Calculated properties

Task: estimate the r2SCAN result for CoB2O4 (C2/c) (remark: not the ground state).
Answer: ΔH_f -2.15 eV atom⁻¹